First-principles data

Ta2CTe2 in P-3m1; vdW-DF-cx; mean atomic volume: 19.2 Å3/atom
K3Zn2F7(001) surface in I4/mmm; r2SCAN meta-GGA; ionisation energy: 5.64 eV